Calculated properties

HSE06-D3(BJ)//r2SCAN+rVV10 run on H-covered Si(111), reaction Si2H6(g) + H* → SiH3* + SiH4(g) (exchange with a surface group; the molecule's Si atom gives one of its own H atoms to the leaving group, and takes the surface's) at a surface Si atom, 1.15 nm² cell (remark: not checked against measurements) finished: adsorption energy before reaction, E(adsorbed) − E(separated) = -0.35 eV, reaction energy with both reactants and products at infinite separation = -0.41 eV, reaction energy from separated reactants to adsorbed products, before desorption = -0.61 eV, desorption energy E_des (gaseous product) = 0.20 eV
HSE06-D3(BJ)//r2SCAN+rVV10 run on clean Si(001)-2×1, reaction AsH2C(CH3)3(g) → AsHC(CH3)3* + H* (dissociative adsorption; AsHC(CH3)3 goes to the Si atom and H to the Ge atom) at neighbouring atoms of two dimers in one row (bare Si and bare Ge), 2.36 nm² cell (remark: not checked against measurements) finished: adsorption energy before reaction, E(adsorbed) − E(separated) = -1.72 eV
r2SCAN+rVV10 run on α-cristobalite SiO2(101) surface with a coverage of 4.9 F/nm², etch step (*O)2SiF2 + CF4(g) → (*O)SiF3 + *OCF3 (CF4 breaking the Si-O back bond; once the site has reacted with 1 HF), 1.63 nm² cell (remark: not checked against measurements) finished: E_ads = E(surface + reactant) − E(surface) − E(reactant) = -0.26 eV, reaction energy from separated reactants to product = 0.44 eV, net energy change from non-interacting reactants to product at the preferred site among those tested = -0.12 eV
RPBE//r2SCAN+rVV10 run on bare GaN(11-20) surface, reaction GaCl3(g) → GaCl2* + Cl* (dissociative adsorption; GaCl2 goes to the Ga atom and Cl to the N atom) at two bonded surface atoms (bare Ga and bare N), 1.14 nm² cell (remark: not checked against measurements) finished: adsorption energy before reaction, E(adsorbed) − E(separated) = -1.58 eV, product energy referenced to the separated reactants, at the energetically preferred site found = 0.22 eV
rev-vdW-DF2//r2SCAN+rVV10 run on a-HfO2 surface, F surface density 6.7 nm⁻², etch step HF(g) → F (on 1 Hf) + H (on 1 O) (HF splitting its H-F bond, starting over Hf and O), 1.19 nm² cell (remark: not checked against measurements; one patch of a glass that a learned potential made; the surface is metastable, as it has a lower form) finished: E_ads of the reactant prior to reaction (more negative = stronger binding) = -0.49 eV, reaction energy from the separated reactants to the product = -1.01 eV, relative energy of the most energetically favourable product found for the same dissociation (separated reactants taken as zero, bonding possibly unlike that in the equation) = -1.05 eV
ωB97M-V//r2SCAN+rVV10 run on β-Si3N4(0001) (θ_F = 6.0 nm⁻², θ_NH = 6.0 nm⁻²), ligand transfer F* + Si(CH3)4 → CH3* + SiF(CH3)3, which hands CH3 to a top Si atom (originally bonded to 3 N and 1 F), 1.50 nm² cell (remark: not checked against measurements) finished: E_ads of the reactant prior to reaction (more negative = stronger binding) = -0.40 eV, energy of the separated products relative to the separated reactants = 0.04 eV, reaction energy from the separated reactants to the adsorbed products, before desorption = -0.57 eV, desorption energy of the product molecule = 0.61 eV
rev-vdW-DF2//r2SCAN+rVV10 run on otherwise H-passivated Ge(110) surface, reaction H2O(g) → OH* + H* (dissociative adsorption) at two bonded surface atoms (bare Ge and bare Ge), 1.36 nm² cell (remark: not checked against measurements) finished: adsorption energy before reaction, E(adsorbed) − E(separated) = -0.59 eV, reaction energy relative to the separated reactants = -1.04 eV
rev-vdW-DF2//r2SCAN+rVV10 run on bare Al2O3(0001) (α phase), reaction SiMe3Cl → SiMe3* + Cl* (dissociative adsorption), 1.37 nm² cell (remark: not checked against measurements) finished: adsorption energy before reaction, E(adsorbed) − E(separated) = -1.00 eV, reaction energy relative to the separated reactants = -1.56 eV, product energy referenced to the separated reactants, at the energetically preferred site found = -1.85 eV
rev-vdW-DF2//r2SCAN+rVV10 run on fluorine-modified bixbyite In2O3(111) with bridging fluorine at an areal density of 3.4 atoms/nm², etch step HCl(g) → Cl (on 3 In) + H (on 1 O) (HCl splitting its H-Cl bond, starting over In and O), 1.78 nm² cell (remark: not checked against measurements) finished: E_ads = E(surface + reactant) − E(surface) − E(reactant) = -0.35 eV, reaction energy from separated reactants to product = -1.51 eV
ωB97M-V//r2SCAN+rVV10 with a CCSD(T) cluster correction run on H-covered diamond(001)-2×1, reaction CH3(g) + H* → CH4(g) (abstraction by a radical) at a surface C atom, 1.01 nm² cell (remark: not checked against measurements) finished: adsorption energy before reaction, E(adsorbed) − E(separated) = -0.13 eV, reaction energy with both reactants and products at infinite separation = -0.01 eV, reaction energy from separated reactants to adsorbed products, before desorption = -0.17 eV, desorption energy E_des (gaseous product) = 0.16 eV
HSE06-D3(BJ)//r2SCAN+rVV10 run on clean Si(001)-(2×1) with one As atom in the nearest equivalent top-layer site not bonded to the reaction site, reaction BH3(g) → BH2* + H* (dissociative adsorption) at the two atoms of one dimer (bare Si and bare Si), 2.36 nm² cell (remark: not checked against measurements) finished: adsorption energy before reaction, E(adsorbed) − E(separated) = -2.19 eV, reaction energy relative to the separated reactants = -2.15 eV
rev-vdW-DF2//r2SCAN+rVV10 run on AlN(10-10) surface terminated by one NH2 per top-layer Al and one H per top-layer N, reaction N-AlMe2* + NH3 → N-AlMe(NH2)* + CH4 (co-reactant's ligand exchange; following N-H* + AlMe3 → N-AlMe2* + CH4; the grafted Al is bonded to one N and one NH2 of the surface), 0.93 nm² cell (remark: not checked against measurements) finished: adsorption energy before reaction, E(adsorbed) − E(separated) = -0.34 eV, reaction energy with both reactants and products at infinite separation = -0.53 eV, best-site reaction energy including product desorption, from separated reactants to separated products (best of the sites found) = -1.11 eV, reaction energy from separated reactants to adsorbed products, before desorption = -0.71 eV, desorption energy E_des (gaseous product) = 0.18 eV